## ZrCoGe3 (Pbcm)
DFT (r2SCAN) results
occupation n_4p per Ge atom: 2.7
occupied Ge 4p band center relative to the Fermi level: -3.35 eV

## Cs3LaU2Se9 (P-3m1)
r2SCAN+rVV10 results
occupation n_5p per Cs atom: 6.0
occupied Cs 5p band center relative to the valence band maximum: -7.94 eV
occupation n_5d per La atom: 1.9
occupation n_4f per La atom: 0.2
occupied La 4f band center relative to the valence band maximum: -1.43 eV
occupation n_6d per U atom: 2.9

## Mg2In8Ga (P4/mmm)
DFT (r2SCAN) results
occupation n_4p per Ga atom: 2.0
occupied Ga 4p band center relative to the Fermi level: -3.65 eV

## Cr3MnNi12 (P4/mmm)
DFT (r2SCAN) results
occupation n_3d per Cr atom: 5.1
occupied Cr 3d band center relative to the Fermi level: -2.24 eV
occupation n_3d per Mn atom: 5.7
occupied Mn 3d band center relative to the Fermi level: -2.63 eV
occupation n_3d per Ni atom: 8.8
occupied Ni 3d band center relative to the Fermi level: -2.17 eV

## Mg2Au4ZnSn (R-3m)
DFT (r2SCAN) results
occupation n_5p per Sn atom: 3.4
occupied Sn 5p band center relative to the Fermi level: -3.80 eV

## Ag1 Cu3 (No. 15)
DFT (r2SCAN) results
occupation n_3d per Cu atom: 9.8
occupied Cu 3d band center relative to the Fermi level: -2.78 eV
occupation n_4d per Ag atom: 9.8
occupied Ag 4d band center relative to the Fermi level: -5.39 eV

## diindium tritelluride (No. 12)
r2SCAN+rVV10 results
occupation n_5s per In atom: 1.2
occupied In 5s band center relative to the valence band maximum: -5.68 eV
occupation n_5p per In atom: 1.7
occupation n_5s per Te atom: 1.8
occupied Te 5s band center relative to the valence band maximum: -10.68 eV
occupation n_5p per Te atom: 4.3

## Y4SiTe3 (P2/c)
r2SCAN+rVV10 results
occupation n_4d per Y atom: 2.1
occupied Y 4d band center relative to the Fermi level: -3.12 eV
occupation n_3p per Si atom: 3.3
occupied Si 3p band center relative to the Fermi level: -2.12 eV
occupation n_5s per Te atom: 1.6
occupied Te 5s band center relative to the Fermi level: -12.58 eV

## C2 Hf3 P1 (No. 194)
DFT (r2SCAN) results
occupation n_5d per Hf atom: 2.9
occupation n_2p per C atom: 3.4
occupied C 2p band center relative to the Fermi level: -3.32 eV
occupation n_3p per P atom: 3.8
occupied P 3p band center relative to the Fermi level: -3.37 eV

## C1 Cr2 Ru1 (No. 160)
DFT (r2SCAN) results
occupation n_3d per Cr atom: 5.0
occupied Cr 3d band center relative to the Fermi level: -2.78 eV
occupation n_4d per Ru atom: 7.2
occupied Ru 4d band center relative to the Fermi level: -2.76 eV
occupation n_2p per C atom: 3.2
occupied C 2p band center relative to the Fermi level: -5.25 eV

## Ba2 O6 Os1 Sm1 (No. 225)
DFT (r2SCAN) results
occupation n_2p per O atom: 5.0
occupied O 2p band center relative to the valence band maximum: -3.47 eV

## Sc4AsSe2S (P2/m)
DFT (r2SCAN) results
occupation n_3d per Sc atom: 1.9
occupied Sc 3d band center relative to the Fermi level: -3.33 eV
occupation n_4s per As atom: 1.5
occupied As 4s band center relative to the Fermi level: -11.88 eV
occupation n_4p per As atom: 4.1
occupied As 4p band center relative to the Fermi level: -3.66 eV

## pyrite-type magnesium ditelluride
r2SCAN+rVV10 results
occupation n_5s per Te atom: 1.9
occupied Te 5s band center relative to the valence band maximum: -10.87 eV
occupation n_5p per Te atom: 4.7
occupied Te 5p band center relative to the valence band maximum: -2.42 eV

## Ba2 Cu1 O6 Pu1 (No. 87)
r2SCAN+U results
occupation n_5f per Pu atom: 4.8
occupied Pu 5f band center relative to the valence band maximum: -2.10 eV
occupation n_2p per O atom: 4.9
occupied O 2p band center relative to the valence band maximum: -2.73 eV

## Pd2 Pt3 Zn1 (No. 70)
DFT (r2SCAN) results
occupation n_4d per Pd atom: 9.4
occupied Pd 4d band center relative to the Fermi level: -2.72 eV
occupation n_5d per Pt atom: 9.0
occupied Pt 5d band center relative to the Fermi level: -3.27 eV
occupation n_3d per Zn atom: 10
occupied Zn 3d band center relative to the Fermi level: -7.09 eV

## Cs2 F12 Sc1 V3 (No. 166)
r2SCAN+U results
occupation n_5p per Cs atom: 6.0
occupied Cs 5p band center relative to the Fermi level: -9.70 eV
occupation n_3d per Sc atom: 1.0
occupied Sc 3d band center relative to the Fermi level: -7.49 eV
occupation n_3d per V atom: 3.2
occupied V 3d band center relative to the Fermi level: -1.88 eV